Simulation summary

GaN(10-10), with one OH on each top Ga and one H on each top N, surface N atom (bonded to 4 Ga; 2.6 Å below the surface's top heavy atom; one of 6 alike)
functional: HSE06 ΔSCF on r²SCAN+rVV10 geometries
remark: its lab check passed, but had no case like this
vacuum-referenced N 1s core-level binding energy calibrated against one experimental peak: 402.42 eV
N 1s chemical shift referenced to the substrate's own N 1s line: 0.10 eV

hydroxylated α-cristobalite SiO2(101) (single silanols, 4.9 OH/nm²), N atom (in C5H15N2Si; bonded to 2 C and Si; accepting an H bond from O) of the adsorbed product of the step O-H* + SiMe2(NMe2)2 → O-SiMe(NMe2)2* + CH4, coverage 0.61 × 10¹⁴ cm⁻²
functional: HSE06 ΔSCF on r²SCAN+rVV10 geometries
remark: its lab check passed, but had no case like this; the product may have lower forms
N 1s binding energy (referenced to the vacuum level of the adsorbate-free surface, calibrated to one measured line): 404.48 eV

NH2/NH-terminated β-Si3N4(0001) with 6.0 NH2 nm⁻² and 6.0 NH nm⁻², N atom (in C6H19HfN4; bonded to 2 H and N; accepting an H bond from N) of the adsorbed product of the step N-Hf(NEtMe)3* + N2H4 → N-Hf(NEtMe)2(NHNH2)* + HNEtMe (earlier: Hf(NEtMe)4 binds at N-H and loses NEtMe as HNEtMe), coverage 0.67 × 10¹⁴ cm⁻²
functional: r²SCAN ΔSCF on r²SCAN+rVV10 geometries
remark: its lab check passed, but had no case like this; the product may have lower forms
N 1s binding energy (referenced to the vacuum level of the adsorbate-free surface, calibrated to one measured line): 403.84 eV
N 1s chemical shift referenced to the substrate's own N 1s line: 3.42 eV
initial-state term of ΔEB(N 1s) relative to the substrate line: 2.32 eV
final-state component of the N 1s CLS (referenced to the substrate line): 1.10 eV

hydroxylated monoclinic HfO2(001), with 7.6 bridging OH per nm², N atom (in C6H16HfN2; bonded to 2 C and Hf) of the adsorbed product of the step O-H* + O-Hf(NEtMe)3* → (O)2Hf(NEtMe)2* + HNEtMe (earlier: Hf(NEtMe)4 binds at O-H and loses NEtMe as HNEtMe), coverage 0.95 per nm²
functional: PBEsol ΔSCF on r²SCAN+rVV10 geometries
remark: its lab check passed, but had no case like this; the product may have lower forms
N 1s binding energy (referenced to the vacuum level of the adsorbate-free surface, calibrated to one measured line): 402.81 eV

Ru(0001), with a quarter layer of O in hcp hollows (2×2), N atom (in N2; bonded to N) of reacted N2O (split into N2 (on Ru) and O (on Ru)), coverage 0.99 per nm²
functional: PBEsol ΔSCF on r²SCAN+rVV10 geometries
remark: other products may be lower
N 1s core-level binding energy (CLBE, Fermi-level reference, aligned to one measured peak): 398.83 eV

Si(100)-(2×1), with one Cl on each dimer atom, N atom (in N2, which has no bond to the surface; bonded to N; one of 2 alike) of reacted N2O (split into N2 (with no bond to the surface) and O (on Si)), coverage 0.85 per nm²
functional: PBEsol ΔSCF on r²SCAN+rVV10 geometries
remark: other products may be lower; less sure, as electrons probably drifted into a level that the hole pulls down; a charge-transfer final state, so the main line may lie higher
N 1s binding energy (referenced to the vacuum level of the adsorbate-free surface, calibrated to one measured line): 406.76 eV

pristine CoSi2(111) terminated by a complete Si–Co–Si triple layer, N atom (in C6H18N3Sn; bonded to 2 C and Sn) of reacted Sn(NMe2)4 (split into C6H18N3Sn (on Co and Si) and C2H6N (on Si)), coverage 0.91 × 10¹⁴ cm⁻²
functional: r²SCAN ΔSCF on r²SCAN+rVV10 geometries
remark: its lab check passed, but had no case like this; other products may be lower; the hole is probably overscreened in this small cell
N 1s core-level binding energy (CLBE, Fermi-level reference, aligned to one measured peak): 398.23 eV

bare TiN (100) substrate, N atom (bonded to 2 H and C, and to Ti of the surface) of intact adsorbed aniline, coverage 0.86 × 10¹⁴ cm⁻²
functional: r²SCAN ΔSCF on r²SCAN+rVV10 geometries
remark: its lab check passed, but had no case like this
N 1s core-level binding energy (CLBE, Fermi-level reference, aligned to one measured peak): 401.25 eV
N 1s chemical shift referenced to the substrate's own N 1s line: 4.03 eV
initial-state term of ΔEB(N 1s) relative to the substrate line: 2.37 eV
final-state component of the N 1s CLS (referenced to the substrate line): 1.66 eV

Ir(111) with a quarter monolayer of O adsorbed at fcc hollows in a (2×2) pattern, N atom (bonded to O, and to Ir of the surface) of intact adsorbed NO, coverage 0.98 × 10¹⁴ cm⁻²
functional: RPBE ΔSCF on r²SCAN+rVV10 geometries
N 1s core-level binding energy (CLBE, Fermi-level reference, aligned to one measured peak): 400.63 eV

metal-insulator-metal stack (monoclinic HfO2(001), TaN(001) electrodes), N atom (bonded to 5 Ta at 2.03 to 2.15 Å; 4.3 Å into the electrode from the electrode's outer plane) in a stack
functional: r²SCAN ΔSCF
remark: atoms' shifts narrowly missed their lab check; one small model of the interface; the stack has a lower, rebuilt form
N 1s core-electron binding energy (CEBE) from the Fermi level, with one-line calibration to experiment: 397.42 eV
shift in N 1s binding energy from its average over the electrode's interior nitrogen atoms: -0.29 eV

bare RuAl (110) substrate, N atom (in C4H12N2Si; bonded to 2 C and Si) of reacted SiH2(NMe2)2 (split into C4H12N2Si (on Al and Ru) and 2 × H (on Ru)), coverage 1.00 × 10¹⁴ cm⁻²
functional: r²SCAN ΔSCF on r²SCAN+rVV10 geometries
remark: its lab check passed, but had no case like this; other products may be lower
N 1s core-level binding energy (CLBE, Fermi-level reference, aligned to one measured peak): 398.22 eV

(110)-oriented GaAs whose outermost Ga atoms each carry one OH and whose outermost As atoms each carry one H, N atom (in C6H18HfN3; bonded to 2 C and Hf; accepting an H bond from O; one of 3 alike) of the adsorbed product of the step O-H* + Hf(NMe2)4 → O-Hf(NMe2)3* + HNMe2, coverage 0.74 × 10¹⁴ cm⁻²
functional: PBEsol ΔSCF on r²SCAN+rVV10 geometries
remark: its lab check passed, but had no case like this; the surface is metastable, as it has a lower form; the product may have lower forms
N 1s binding energy (referenced to the vacuum level of the adsorbate-free surface, calibrated to one measured line): 402.55 eV

monoclinic HfO2(010) between TiN(001) electrodes, mean line of the regular N atoms inside the electrode in a stack
functional: LAK ΔSCF on r²SCAN geometries
remark: one small model of the interface; the stack has a lower, rebuilt form
N 1s core-electron binding energy (CEBE) from the Fermi level, with one-line calibration to experiment: 396.97 eV